Computed values

r2SCAN+rVV10 gives La2WO5(O2) (Pnma) a density of 7.39 g/cm3 and an atomisation energy per atom of 6.51 eV/atom.
r2SCAN meta-GGA predicts that Mn3Be (I4/mmm) has a maximum magnetic moment on an individual atom of 3.31 μ_B, a Js of 0.67 T, a magnitude of the spin polarisation P at the Fermi energy of 61 % and a ferromagnetic stabilization energy relative to the lowest competing magnetic order of -240 meV per magnetic atom.
r2SCAN+U gives SnV3O8 (P1) a cell volume per atom of 10.3 Å3/atom.
r2SCAN+U gives vanadium(II) phosphate (V3(PO4)2) (C2/m) a magnetic moment per atom of 0.00 Bohr magnetons per atom.
r2SCAN meta-GGA predicts that the (120) facet of BiGaO3 (Pnma) has a γ_surf of 0.69 J/m2.
HSE06 hybrid DFT predicts that Mn6UO12 (P-1) has a calculated lowest direct bandgap of 2.59 eV.
r2SCAN meta-GGA gives W9C (C2/m) a formation enthalpy of 0.03 eV/atom.
r2SCAN meta-GGA predicts that Y2RuO6 (Pbca) has a maximum magnetic moment on an individual atom of 0.90 μ_B, a Js of 0.00 T and a ferromagnetic stabilization energy relative to the lowest competing magnetic order of -12 meV per magnetic atom.
DFT (PBEsol) gives CoPd3S4 (P42/m) a formation enthalpy of -0.35 eV/atom.
r2SCAN+rVV10 gives Ti2Se5 (P-1) a cell volume per atom of 22.1 Å3/atom.
r2SCAN+U gives Cr2O3 (R32) a calculated band-gap energy of 2.39 eV. In the lab, Cr2O3 (R-3c) shows a band gap of 3.4 eV.
r2SCAN meta-GGA gives NpBN (Cmcm) a maximum magnetic moment on an individual atom of 2.95 μ_B, a Js of 0.00 T, a magnitude of the spin polarisation P at the Fermi energy of 0.00 % and a ferromagnetic stabilization energy relative to the lowest competing magnetic order of -13 meV per magnetic atom.
r2SCAN meta-GGA predicts that the (107) facet of iridium monoboride (IrB) (I41md) has a γ_surf of 2.03 J/m2.
r2SCAN meta-GGA predicts that YRhZnSi (I41/amd) has a density of 6.65 g/cm3, a formation energy ΔEcp relative to the most competing phases of 19 meV atom⁻¹, an atomisation energy per atom of 4.82 eV/atom and a N(EF) of 0.50 per eV per atom.
r2SCAN+rVV10 predicts that Mn2HfSe4 (C2/c) has a density of 6.45 g/cm3, a formation energy ΔEcp relative to the most competing phases of 65 meV atom⁻¹ and an atomisation energy per atom of 4.62 eV/atom.
r2SCAN meta-GGA predicts that RbRuO2 (Cmcm) has a cell volume per atom of 21.7 Å3/atom.